Calculated properties

According to HSE06 on r²SCAN geometries, an O atom (neighbours Ga at 1.90 Å (which has 5 O), Zn at 2.01 Å (5 O), In at 2.12 Å (6 O), Zn at 2.44 Å (4 O), In at 2.64 Å (6 O); 2.62 Å from the defect) at interstitial H (charge -1; as H on metal; nearest metals Zn at 1.6 Å, In at 2.1 Å, Zn at 2.8 Å, In at 3.0 Å and Ga at 3.3 Å) in amorphous InGaZnO4 (remark: such values missed their lab check; a learned potential made the glass; usually not the lowest form at this charge; the sign means little, as η is near 1) has a C_Q (e²qQ/h) of ¹⁷O of 2.98 MHz and a quadrupolar asymmetry parameter η_Q of 0.97.